Within spin-polarized r2SCAN+rVV10 on geometries relaxed without spin, a shorted capacitor of wurtzite Al0.67Sc0.33N (0001) between Pt(111) electrodes (8 cation planes thick, ordered alloy with zigzag chains of the rarer cation, fcc Pt strained to fit the film, abrupt single-domain model, with 1/3 N removed for each outermost cation at its top interface, polarized toward the top interface) (remark: not checked against measurements; includes any change in the interface's reconstruction) is found to have an energy change from the stoichiometric interface (relative to N2 at 0 K, uncorrected) of 2.32 eV per N removed.
the short-circuited TiN(111)/wz-Al₀.₆₇Sc₀.₃₃N(0001)/TiN(111) heterostructure with each electrode terminated by its Ti plane (8 cation planes thick, ordered alloy with zigzag chains of the rarer cation, rock-salt TiN strained to fit the film, abrupt single-domain model, with 1/3 N removed for each outermost cation at its top interface, polarized toward the top interface) was studied in RPBE on r2SCAN+rVV10 geometries (remark: not checked against measurements; the electrode is strained by up to 5.6%; includes any change in the interface's reconstruction), where its energy change from the stoichiometric interface (relative to N2 at 0 K, uncorrected) equals 2.54 eV per N removed.